DFT results

Task: estimate the r2SCAN meta-GGA result for the (100) surface of YbAu3 in Pmmn (4.9 Å film).
Answer: electron work function 4.3 eV

Q: What does HSE12s give for the (110) face of Co-Pd-Ni compound CoPdNi₂ in P4/mmm, tetragonal (3.6 Å slab) (remark: doubtful: the cells may be in different spin or electronic states, so their differences needn't come from the stated change)?
A: The electron work function is 4.5 eV.

Q: What does EV93 give for the (101) face of Ta-Rh-Pt compound Ta₅RhPt₄ in P4/mmm, tetragonal (8.3 Å slab)?
A: The electron work function is 4.0 eV.

Task: estimate the MS0 result for a (110) film of ScPtAgIn (about 12 Å thick, with Au for the outermost Ag).
Answer: electron work function 4.3 eV

Task: estimate the r2SCAN+D4 result for the (110) surface of Sr2Ca in I4/mmm (14.5 Å film).
Answer: electron work function 2.6 eV

Task: estimate the r2SCAN+SOC result for the (101̄0) face of Ag-Al compound AgAl₅ in P3̄m1, trigonal (12.4 Å slab).
Answer: electron work function 4.3 eV

Task: estimate the DFT-LDA result for the (11-20) surface of SrGa2Si2 in P-3m1 (6.3 Å film).
Answer: electron work function 3.7 eV

Q: What does GGA-PBEsol give for the (110) face of Zr₂N (zirconium nitride) in I4₁/amd, tetragonal (7.9 Å slab)?
A: The electron work function is 3.2 eV.

Task: estimate the HSE12 result for the (110) surface of Sr4RhAg2 in C2/m (4.4 Å film) (remark: doubtful).
Answer: electron work function 2.3 eV

Task: estimate the GGA-PBEsol result for the (001) surface of BaAuGa in P213 (10.4 Å film).
Answer: electron work function 2.9 eV

Q: What does HSE06 hybrid DFT give for the (112̄0) face of Ca-Pd-Au-Ag compound Ca₄PdAu₂Ag in R3̄m, rhombohedral (10.1 Å slab)?
A: The electron work function is 2.8 eV.

Q: What does r2SCAN meta-GGA give for the (100) face of ScNiC₂ (scandium nickel carbide) in P4/nmm, tetragonal (8.3 Å slab)?
A: The electron work function is 3.7 eV.

Task: estimate the r2SCAN meta-GGA result for a (110) film of Ru-Ir-Ni-Al compound Ru₃Ir₂NiAl₂ (~8 Å thick, indexed on the ordered crystal's axes, outermost Al replaced by Cu).
Answer: electron work function 5.0 eV

Q: What does HSEsol give for the (100) face of Ca-Mg-Cu compound CaMgCu in Pbcm, orthorhombic (11.4 Å slab)?
A: The electron work function is 2.9 eV.

Task: estimate the HSE06 hybrid DFT result for a (100) film of YMnPdSi₂ (yttrium manganese palladium silicide) (thickness of about 8 Å, with substitution of the outermost Mn by Cu) (remark: doubtful).
Answer: electron work function 4.2 eV

Task: estimate the DFT-LDA result for the (100) face of Ti-V compound TiV₅ in Cmmm, orthorhombic (8.6 Å slab).
Answer: electron work function 4.9 eV

Task: estimate the HSE06 hybrid DFT result for the (110) surface of Mn2Fe3Pt2Ni3 in P4mm (5.5 Å film) (remark: not the ground state).
Answer: electron work function 4.4 eV

Q: What does optB86b-vdW give for the (001) face of Au-Cu compound AuCu₂ in I4₁/amd, tetragonal (11.5 Å slab)?
A: The electron work function is 5.0 eV.

Q: What does r2SCAN meta-GGA give for a (10-11) film of Cr2Pd2C (about 7 Å thick (on the ordered crystal's own axes), with Ti for the outermost Cr)?
A: The electron work function is 3.9 eV.

Q: What does r2SCAN meta-GGA give for the (100) face of Ti-Ir-Co compound Ti₆IrCo in I4/mmm, tetragonal (6.4 Å slab) (remark: doubtful)?
A: The electron work function is 4.2 eV.

Q: What does HSE06 hybrid DFT give for the (110) face of Mg-Pd-Au compound Mg₂PdAu₈ in C2/m, monoclinic (3.9 Å slab) (remark: doubtful: the cells may differ in a second way, such as a distortion that only some of them made, so their differences needn't come from the stated change)?
A: The electron work function is 4.4 eV.

Task: estimate the HSE06 hybrid DFT result for the (110) face of Hf-Zr-Ni compound Hf₂ZrNi in P4/mmm, tetragonal (6.7 Å slab).
Answer: electron work function 3.8 eV

Q: What does r2SCAN meta-GGA give for the (100) surface of YFe2Ge2 in I4/mmm (5.9 Å film)?
A: The electron work function is 4.1 eV.

Q: What does GGA-PBEsol give for the (001) face of ScTiSi (scandium titanium silicide) in P4/nmm, tetragonal (14.3 Å slab)?
A: The electron work function is 3.2 eV.